Calculated properties

trigonal MgMnPtO₆ in P-31c
functional: r2SCAN
Mn atomic magnetic moment μ(Mn): 2.38 μB
Pt atomic magnetic moment μ(Pt): -0.27 μB
O atomic magnetic moment μ(O): -0.22 μB

monoclinic Ti₃Nb₂Co₂ in C2/m
functional: r2SCAN
Co atomic magnetic moment μ(Co): 0.52 μB